Compound  Symmetry  System  Theory  Remark  Result
gas-phase dissociative ionization e⁻ + SeH(SMe) → SeH + SMe⁺ (rearranged) + 2 e⁻  -  -  CCSD(T)//ωB97X-D3(BJ)  not checked against measurements  E$_{th}$ (thermochemical, 0 K) 10.18 eV
low-density non-crystalline InGaZnO$_{4}$ (mass density 5.53 g/cm³)  -  mean spectrum of 8 random O atoms, undefected host, quenched structure no. 7, broadening width 1 eV, energies corrected to reproduce the experimental peak in ZnO  r2SCAN with a full core hole  such values missed their lab check; a learned potential made the glass  E$_{onset}$ (O K-edge, σ = 0.25 Mb) 531.79 eV; O K-edge XAS centroid (528–548 eV) 538.48 eV; photon energy at the only peak of the oxygen K-edge X-ray absorption spectrum 534.4 eV
ZrO$_{2}$ (zirconia)  P4$_{2}$/nmc, no. 137  mode I cleavage on (101), tetragonal structure, interlayer spacing at the cut 1.17 Å, outermost layer O on both surfaces  PBEsol on rescaled r2SCAN geometries  not checked against measurements  relaxed work of separation W$_{sep}$ in the 1×1 surface cell (both surfaces combined) 2.35 J/m2; rigid decohesion energy (sum over both surfaces, no relaxation) 2.60 J/m2; ideal cleavage strength (rigid separation, estimated at the opening where the r2SCAN stress peaks) 24.1 GPa
w-aluminum nitride  -  germanium-on-aluminum substitution neighboring a calcium-on-aluminum substitution, charge -1, spin 1/2, about C1 symmetry, nucleus: Al with 4 N at 1.81 to 1.92 Å, 3.28 Å from the atom with the most spin  DD-PBE0 on HSE06 geometries  this charge is never the stable one  aluminum-27 nuclear quadrupole coupling eQV_zz/h -4.88 MHz; N↑ − N↓ in the atom's Voronoi cell 0.012 electrons
SiC (silicon carbide)  F$\bar{4}$3m, no. 216  uniaxial tension along [100] superimposed on a constant hydrostatic pressure of 8 GPa, other stress components relaxed, stress and strain relative to the hydrostatic state  RPBE  -  σ$_{true}$ at 15% tensile strain 55.2 GPa; σ$_{true}$ at 17.5% tensile strain 63.9 GPa; σ$_{true}$ at 20% tensile strain 72.1 GPa; σ$_{true}$ at 22.5% tensile strain 79.7 GPa; σ$_{true}$ at 25% tensile strain 86.4 GPa; σ$_{true}$ at 27.5% tensile strain 92.0 GPa
bulk InP (F-43m) in which 3.12% of the phosphorus sites are occupied by chlorine (impurity density 6.1×10²⁰ cm⁻³)  -  periodic array of neutral dopants, at the undoped r2SCAN+rVV10 lattice, site symmetry m, no spin-orbit coupling  LAK on r2SCAN geometries  not checked against measurements; the host is distorted throughout the cell  scattering potential of the dopant for conduction electrons (product of cell volume and r.m.s. matrix element, wave vector change 0.93 Å⁻¹, 0.90 eV from the band edge) 70 eV Å³
gas-phase dissociation Hf(OMe)4(PMe3)⁺ → Hf(OMe)3(PMe3)⁺ + OCH3  -  -  ωB97M-V//ωB97X-D3(BJ)  not checked against measurements  dissociation energy D_0 1.52 eV
Zr(C2H4)CpCl2 adsorbed on Al-terminated D023-ZrAl3(110)  -  -  rev-vdW-DF2  -  net charge of the adsorbed species by Bader analysis -1.76 e; work-function difference between the surface with and without the adsorbate, one adsorbate per 2.45 nm² -0.21 eV; highest unscaled harmonic adsorbate frequency ω$_{max}$ 3171 1/cm
Ta$_{4}$N$_{5}$ (tantalum nitride)  I4/m, no. 87  boron trapped by the tantalum vacancy, boron with 3 N in its first coordination shell  PBEsol on rescaled r2SCAN geometries  not checked against measurements  interstitial B–vacancy binding energy without zero-point correction (positive = attractive) 2.49 eV; B–vacancy binding energy (relative to interstitial B, positive for attraction, with r2SCAN ZPE correction) 2.49 eV
rhombohedral lanthanum aluminate  -  vanadium-on-aluminum substitution, minimum-energy configuration at every charge state  DFT-r2SCAN  rough, as the host's stress is far from linear; not checked against measurements  relaxation volume of the defect with charge 0 6.2 Å^3
monoclinic hafnium oxide  -  interstitial copper atom neighboring a scandium-on-hafnium substitution, spin magnetic moments of 0 and 1 μB in charge states 0 and -1, respectively, metastable in charge state 0  DFT-HSE06  one charge is never the lowest (negative U); such energies were too low in their lab check  vertical optical transition energy for electron ionization at q = -1 1.81 eV
Ga-Zn-O in the amorphous phase (Ga:Zn at. ratio 1:2)  -  Zn atom (bonded to 3 O at 1.87 to 1.92 Å), quenched, defect-free, sample ID 7  r2SCAN with semicore states  such values missed their lab check; a learned potential made the glass  electric quadrupole interaction constant C_Q(⁶⁷Zn) 52.2 MHz
A-lanthanum oxide  -  interstitial hydrogen atom neighboring a nitrogen-on-oxygen substitution, charge +1, spin 1/2, on the O site with 6 La at a mean 2.73 Å, about C1 symmetry, nucleus: La with 6 O at 2.27 to 2.69 Å, 1 H at 2.52 Å and 1 N at 2.92 Å, 2.92 Å from the atom with the most spin  DD-PBE0 on HSE06 geometries  this charge is never the stable one  N↑ − N↓ in the atom's Voronoi cell 0.010 electrons
C at the coincidence interface of Cu(111) with Mo(110)  -  one solute atom per 1.11 nm², matched at 10:8 surface cells, rotated by 5.3°, Mo strained by 0.3% and -1.7%  RPBE  the same calculation in r2SCAN missed its lab check; an idealized interface, with no sites tried inside the Mo; the conductor would break within itself first  Δ(2γ_int) per solute atom in the Rice-Wang model, solute on the Cu fracture surface (negative = embrittling) 1.81 eV
organosilicate glass (SiCOH) with CH2 as a quarter of its bridges (modelled as Si32C16O48H32)  -  reaction Si-C + H2S → Si-SH + H-C of one molecule with one Si-C bond, at one 1.84 Å bond picked as typical, with the attacked Si bonded to 3 O and 1 C, and the leaving C to 2 H and 2 Si at angles of 110°, 110° and 110° to the bond  r2SCAN on r2SCAN+rVV10 geometries  the same calculation in r2SCAN+rVV10 missed its lab check on reaction energies; the glass is a bond-switching model  overall reaction energy from the free gas molecule and guest-free glass to the product (negative if downhill) 1.00 eV
Si  Fd-3m  Au on Si's site at the 90° Shockley partial, Burgers vector 1/6⟨112⟩, line along ⟨110⟩, glide plane (111), core structure: glide set, with the single-period reconstruction, one defect per 15.4 Å of line  DFT-r2SCAN  this method missed its lab check  binding energy to the dislocation in charge state +1 (positive = attractive) 1.46 eV; binding energy to the dislocation in charge state -1 (positive = attractive) 1.60 eV
homogeneous gas-phase protolytic reaction between AlF$_{3}$ and PH$_{3}$ producing Al(PH$_{2}$)F$_{2}$ and HF  -  -  transition-state theory with Eckart tunneling on ωB97M-V//ωB97X-D3(BJ)  this method missed its lab check on rates  log10 of the fraction of collisions leading to reaction at 100 °C (high-pressure limit) -17.2; log10 of the fraction of collisions leading to reaction at 200 °C (high-pressure limit) -14.3; log10 of the fraction of collisions leading to reaction at 300 °C (high-pressure limit) -12.4; log10 of the fraction of collisions leading to reaction at 400 °C (high-pressure limit) -11.0
H$_{2}$PO$_{4}$⁻-induced Si–O bond scission in Si(CH$_{3}$)$_{2}$(OH)–OSiH$_{3}$ (low-k OSG cluster model) in aqueous solution  -  3 extra explicit H2O, [etchant] = 1 M, associative pathway  LC-ωPBE-D3(BJ)/SMD//B3LYP-D4  this method missed its lab check; the change with temperature is unreliable  log10 k (Eyring, per bond, k in s⁻¹, 80 °C, 1 M etchant) -3.2; log10 k (Eyring, per bond, k in s⁻¹, 160 °C, 1 M etchant) -2.1
wurtzite GaN  P63mc  P on N's site next to interstitial N, charge 0, spin 1/2, about Cs symmetry, nucleus: N with 1 P at 1.61 Å and 3 Ga at 1.89 to 2.18 Å, part of the defect, 1.61 Å from the atom with the most spin  DFT-HSE06  -  ¹⁴N isotropic hyperfine coupling constant 6.08 MHz; axial part b of the ¹⁴N hyperfine interaction (A∥ = a$_{iso}$ + 2b) 8.77 MHz; ¹⁴N nuclear quadrupole coupling constant -2.70 MHz; asymmetry of the EFG tensor 0.37; N↑ − N↓ in the atom's Voronoi cell 0.142 electrons; l = 0 projected spin population in the atom's PAW sphere 0.004 electrons
Si$_{4}$O$_{5}$N$_{2}$ layer on the (001) surface of silicon  -  O atom (bonded to 2 Si at 1.63 to 1.64 Å with an angle of 130°; 0.2 Å from the defect's centre; 3.2 Å into the amorphous Si4O5N2 from the interface) at an N vacancy (charge 0; spin moment 1 μB; 3.0 Å into the amorphous Si4O5N2 from the interface) in a stack  PBEsol ΔSCF on HSE06 geometries  atoms' shifts narrowly missed their lab check; one small model of the interface; atoms move off their sites  O 1s core-level shift in the initial-state approximation, with respect to the same atom in the absence of the defect 0.05 eV; core-hole screening contribution to the O 1s shift with respect to the same atom in the absence of the defect 0.20 eV
amorphous 2:3:1 indium-gallium-zinc oxide  -  O atom (bonded to 1 In, 2 Ga and 1 Zn; to 2 In and 2 Zn without the defect; 2.87 Å from the defect) at interstitial H (charge -1; as H on metal; nearest metals Zn at 1.7 Å, Zn at 2.0 Å, In at 2.4 Å, In at 2.8 Å and Ga at 3.6 Å)  HSE06 on r2SCAN geometries  such values missed their lab check; a learned potential made the glass; usually not the lowest form at this charge; includes a lasting rearrangement of the glass  ¹⁷O NMR quadrupolar coupling parameter C_Q 3.96 MHz
Si0.5Ge0.5(100)-(2×1), with one H on each dimer atom  -  etch step (*Si)Ge(OH)3 + H2O(g) + H2O(g) → *SiH + Ge(OH)4(g) + H2O(g) (H2O breaking the last Ge-Si back bond, with a second H2O as the proton's relay; once the site has reacted with 2 H2O), at the Ge that starts bonded to O at 1.78, O at 1.79, O at 1.80 and Si at 2.39 Å, whose 2.39 Å bond breaks, 1.22 nm² cell  rev-vdW-DF2//r2SCAN+rVV10  r2SCAN+rVV10 missed its lab check on barriers; a lower path may exist; may include the relief of strain in an etched pit; one random arrangement of the alloy  backward activation energy E$_{a}$,b (adsorbed products as reference) 1.52 eV
HfF4(100)  -  ligand transfer F* + GaCl3 → Cl* + GaFCl2, which hands Cl to a top Hf atom (originally bonded to 6 F), 1.52 nm² cell  rev-vdW-DF2//r2SCAN+rVV10  not checked against measurements  adsorption energy of the unreacted molecule (negative = exothermic) -0.98 eV; ΔE (separated reactants → separated products) 0.59 eV; energy of reaction from the isolated reactants to the adsorbed products, without desorption -0.57 eV; energy change on desorption of the gaseous product 1.17 eV
shorted MIM structure with ruthenium-terminated RuAl(001) plates and a (001)-oriented P4mm KNbO$_{3}$ insulator  -  16 cation-plane slab terminated by NbO$_{2}$ at the bottom and KO at the top, RuAl electrodes (CsCl structure type) strained in-plane to the film, abrupt interfaces, single domain, P up (away from the bottom interface), planes counted starting at the interface P points away from  r2SCAN+rVV10  not checked against measurements; the electrode is strained by up to 5.8%  plane-resolved DOS at E = E$_{F}$ in cation plane no. 7 0.00021 per eV per cation; plane-resolved DOS at E = E$_{F}$ in cation plane no. 8 5e-06 per eV per cation; plane-resolved DOS at E = E$_{F}$ in cation plane no. 9 0.00037 per eV per cation; plane-resolved DOS at E = E$_{F}$ in cation plane no. 10 1.7e-05 per eV per cation; plane-resolved DOS at E = E$_{F}$ in cation plane no. 11 0.0021 per eV per cation; plane-resolved DOS at E = E$_{F}$ in cation plane no. 12 0.00014 per eV per cation
In-Zn-O in the amorphous phase (In:Zn at. ratio 1:2)  -  hydroxyl's O at interstitial H (charge -1; with two electrons trapped on metals)  HSE06 ΔSCF on r2SCAN geometries  a learned potential made the glass; most sites may ionize in a larger cell; most sites include a lasting rearrangement of the glass; most sites are probably less stable than at charge +1  O 1s ΔBE spread (1σ over 29 sites) 0.45 eV
Rh (rhodium)  Fm$\bar{3}$m, no. 225  free-standing [110] nanowire (d = 1.67 nm), 43 atoms per period  RPBE on rescaled r2SCAN geometries  functionals differ widely on its moments  largest atomic moment, m$_{max}$ 0.00 Bohr magnetons
oxygen vacancy near the interface of silicon (001) with Si$_{2}$N$_{2}$O  -  site in the amorphous Si$_{2}$N$_{2}$O film, 0.3 Å off interface 1, CN = 2 (Si)  HISS  one site in one model; includes a wider rearrangement of the stack; the carrier is trapped on other atoms nearby; not converged with the cell's size; the same calculation in HSE06 missed its lab check  effective correlation energy U for defect charge q = +1 -0.36 eV
bare (110)-oriented Mo  -  band of the antisymmetric C-H stretch of CH3 bonded to three Mo (one mode per cell) at the reacting site after the step OMe* → O* + CH3* (earlier: OMe is adsorbed alone), 1.1 nm² supercell  DFT-PBEsol  such values missed their lab check in r2SCAN+rVV10; the product may have lower forms  harmonic vibrational frequency 2583 1/cm
O vacancy with added F near the SiO$_{2}$/4H-SiC(11$\bar{2}$0) interface  -  0.6 Å into the a-SiO$_{2}$ from interface 1  DFT-r2SCAN  one site in one model; the same calculation in HSE06 missed its lab check  defect level (+1/-1) above E$_{V}$ of 4H-SiC 1.93 eV
adsorbate-free TiN(111) ending in a top layer of Ti  -  etch step CHF3(g) → CHF2 (on 3 Ti) + F (on 3 Ti) (CHF3 breaking its C-F bond), surface unit cell of 0.93 nm²  RPBE//r2SCAN+rVV10  not checked against measurements; its electronic state is in doubt; r2SCAN+rVV10's magnetism here may be an artefact  adsorption energy of the unreacted molecule (negative = exothermic) 0.18 eV; reaction energy with the separated reactants as the zero of energy -2.50 eV
SiO$_{2}$ over Si$_{3}$N$_{4}$  -  Si atom (bonded to 2 O at 1.62 to 1.63 Å, 1 N at 1.73 Å and 1 Si at 2.38 Å; 1.4 Å from the defect's centre; 0.5 Å into the amorphous SiO2 from the interface) at an O vacancy (charge 0; 0.4 Å into the amorphous SiO2 from the interface) in a stack  HSE06 ΔSCF  atoms' shifts narrowly missed their lab check; one small model of the interface; the frozen core made Si's shifts 12% too large in test molecules; includes this model's interface dipole  ΔE$_{B}$(Si 2p) referenced to the average line position inside the a-Si$_{3}$N$_{4}$ layer without the defect 0.15 eV
silicon dangling bond backed by two Si and one O near the interface of SiO$_{2}$ on Si$_{0.75}$Ge$_{0.25}$(001) biaxially strained to Si  -  0.7 Å into the Si0.75Ge0.25 from interface 2, total charge 0, reaction: Si• + HF → Si-F + H  DFT-r2SCAN  one path at one site in one model; not checked against measurements  reaction energy for infinitely separated reactants and products 0.17 eV